Simulation summary

crystal & system & theory & remark & result \\
\hline
clean Cu(111) surface after uptake of 4.6 Cl atoms/nm² & reaction Cl(g) → Cl(surface), simulation cell with a 0.66 nm² cross-section parallel to the surface & r²SCAN+rVV10 & this method missed its lab check & mean reaction energy (from zero up to this coverage) -3.64 eV \\
monoclinic HfO$_2$($\bar{1}$11) bearing 2.3 terminal and 2.3 bridging OH groups per nm², after uptake of 1.5 HF per nm² & reaction HF(g) → HF(surface, split or whole), simulation cell with a 1.31 nm² cross-section parallel to the surface & rev-vdW-DF2//r²SCAN+rVV10 & not checked against measurements & mean reaction energy (from zero up to this coverage) -1.71 eV; mean reaction energy (from 0.8 per nm² up to this coverage) -1.59 eV \\